Calculated properties

formula	system	theory	shortest Y–Cl bond length (central atom to ligand) [Å]	longest Y–Cl distance from the central atom to a ligand [Å]	distance between the yttrium and nitrogen atoms [Å]	minimum Cl-Y-Cl angle [degrees]	maximum Cl-Y-Cl angle [degrees]	min ∠Cl-Y-N [degrees]
gaseous YCl3(py)	name: trichloro(pyridine)yttrium	ωB97X-D3(BJ)	2.456	2.467	2.393	116	121	97